Computed values

Crystal	Space group	Case	Functional	Remark	Result
hexagonal tantalum(III) nitride	P$\bar{6}$m2	Ga diffusing interstitially	optB86b-vdW on r²SCAN geometries	not checked against measurements	migration barrier (within the (001) plane) 2.56 eV; upper bound on the migration barrier (in all three dimensions) 4.18 eV; solution energy at the highest saddle (against bulk Ga) 12.86 eV; energy of the true interstitial above the lowest form, where it takes a host atom's site 0.99 eV; migration barrier as a true interstitial, never resting on a host atom's site 1.85 eV
diffusion of the pair of substitutional P and a vacancy on Si sites along the (113) twin boundary in C54 TiSi2	-	with a the shortest axis and c the longest	RPBE	not checked against measurements	migration barrier (along [1-10]) 1.18 eV; migration barrier in the easiest direction minus the bulk's 0.58 eV; migration barrier in the easiest direction minus the bulk's, plus the segregation energy -1.08 eV
diffusion of the interstitial C in bulk fluorite NiSi2	-	-	RPBE	not checked against measurements	migration barrier 0.45 eV
cubic diamond (carbon)	-	diffusion of C-site In via C vacancies, path: the lowest for long-range travel, charge -2	PBEsol	depends on the cell's size	migration barrier 9.70 eV